DFT results

r²SCAN predicts that Ca₂Cu₄ZnGe₃ in P4̄m2, No. 115 has an electronic density of states near the Fermi level (within about 0.4 eV) of 0.381 states/eV per atom.

HSE06 gives the neutral point defect Mg_Al (site 2 of 4) in Mg₃LaAl₈ in P3, No. 143 (36 atoms per supercell) an electronic density of states near the Fermi level (within about 0.4 eV) of 0.362 states/eV per atom.